Ag2CaGa2(100) (P4/nmm), 6.4 Å thick film by r2SCAN meta-GGA -> vacuum work function 3.7 eV
Cu4Si2Ti3(10-10) (P-62m), 15.7 Å thick film by vdW-DF3-opt2 -> vacuum work function 3.9 eV
CaScSe2(110) (P4/mmm), 8.4 Å thick film by DFT (PBEsol) (remark: doubtful) -> vacuum work function 2.7 eV
BiInN2Ti4(11-20) (P-6m2), 8.0 Å thick film by HSE06 hybrid DFT -> vacuum work function 3.7 eV
Se10Ta4W, niobium substitutional on tantalum (site 4 of 4) in a sheet, sublattice concentration 1/8 by vdW-DF2 -> vacuum work function 5.7 eV
Ag7Au2Ga2(110) (C2/m), 9.3 Å thick film by HISS -> vacuum work function 4.5 eV
La5Se4S (I4/mmm), (100) surface, 8.5 Å film by r²SCAN+SOC -> vacuum work function 2.3 eV
Al2Mo2Ti(100) (P4/mbm), 13.5 Å thick film by r²SCAN+SOC -> vacuum work function 4.2 eV
KO3Ru(10-11) (R-3m), 17.9 Å thick film by r2SCAN meta-GGA -> vacuum work function 3.3 eV
CuHfZr2(110) (P4/mmm), 8.9 Å thick film by r2SCAN meta-GGA -> vacuum work function 3.9 eV
NTiV(100) (P4/nmm), 6.0 Å thick film by BEEF-vdW -> vacuum work function 3.7 eV
Mo4Nb5(110) (I4/mmm), 13.6 Å thick film by HSE06 hybrid DFT -> vacuum work function 4.6 eV
MoO2Sc(11-20) (R-3m), 4.5 Å thick film by r²SCAN+rVV10 (remark: doubtful: a missing or small moment may come from starting with too little spin, or none) -> vacuum work function 2.8 eV
GaGe2Sb(110) (I-42d), 6.3 Å thick film by r²SCAN+SOC (remark: doubtful) -> vacuum work function 4.7 eV
Y2PdGa (Fm-3m), (110) surface, 12.4 Å film by r2SCAN meta-GGA -> vacuum work function 3.5 eV
CaRhZn(010) (Pnma), 4.4 Å thick film by HSE06 hybrid DFT -> vacuum work function 3.1 eV
CSc5(11-20) (R-3m), 4.9 Å thick film by DFT (PBEsol) -> vacuum work function 3.2 eV
GaNi4SbZr2(10-10) (P-3m1), 10.7 Å thick film by r2SCAN meta-GGA -> vacuum work function 3.6 eV
MnTa2W(100) (Pmma), 8.9 Å thick film by r2SCAN meta-GGA -> vacuum work function 4.7 eV
NbPd2, (010) film, thickness ≈ 10 Å, Ni substituted for the outermost Pd by r2SCAN meta-GGA -> vacuum work function 4.2 eV
Ni3Pt4Sn(100) (I4/mmm), 7.8 Å thick film by r2SCAN meta-GGA (remark: doubtful: the cell isn't fully relaxed) -> vacuum work function 4.9 eV
CuIn4Ni, (101) film, slab thickness ca. 7 Å, Miller indices {111} in the underlying cubic lattice, Au substitution at the outermost In positions by DFT (PBEsol) -> vacuum work function 4.9 eV
HfNiP(11-20) (P63/mmc), 3.7 Å thick film by r2SCAN meta-GGA -> vacuum work function 4.2 eV
C2La3Si2(100) (I4/mmm), 3.8 Å thick film by HSE06 hybrid DFT -> vacuum work function 2.3 eV